First-principles data

Crystal, Symmetry, Case, Functional, Calculated VBM–CBM gap [eV]
C26H18Se2, P-1, at 2 GPa, DD-PBE0, 3.32